Q: What does DFT (r2SCAN) give for IrLi3O4 (Cmmm)?
A: The bulk modulus B_0 is 104 GPa.

Task: estimate the r2SCAN+rVV10 result for BBaBiS4 (C2/m).
Answer: formation energy per atom -1.13 eV per atom